Calculated properties

When Mg_B in cubic boron nitride (charge +1, spin 1, about C3v symmetry, nucleus: B with 4 N at 1.56 to 1.57 Å, 2.77 Å from the atom with the most spin, mean of 3 alike) is calculated with DFT-HSE06 (remark: probably depends on the cell's size; in a test radical the isotropic part was over 25% off the all-electron value), the principal ¹¹B hyperfine value (smallest in size) is -1.79 MHz, the principal ¹¹B hyperfine value (middle in size) is -2.36 MHz, the principal ¹¹B hyperfine value (largest in size) is -2.67 MHz and the core-polarization part of the isotropic ¹¹B hyperfine coupling is 0.18 MHz.